Task: estimate the rev-vdW-DF2//r2SCAN+rVV10 result for the etch step (*O)3Si(OH) + HF(g) + H2O(g) → (*O)3SiF + H2O(g) + H2O(g) (HF replacing OH, with H2O as the proton's relay) on amorphous SiO2 surface with 1.4 free OH/nm² (reacting Si initially has O nearest neighbors at 1.62, 1.64, 1.64 and 1.66 Å and loses its bond to the one at 1.62 Å, 1.45 nm² cell) (remark: not checked against measurements; a lower adsorbed state, with the proton already passed, may exist; one patch of a glass that a learned potential made; one site of one small amorphous model; the surface is metastable, as it has a lower form).
Answer: co-adsorption energy of both molecules before reaction (negative if bound) -1.07 eV